1. InFe2Nb2 [P4/mbm, tetragonal]: TM (remark: doubtful: it includes the strain energy of another functional's geometry) E_f 0.00 eV/atom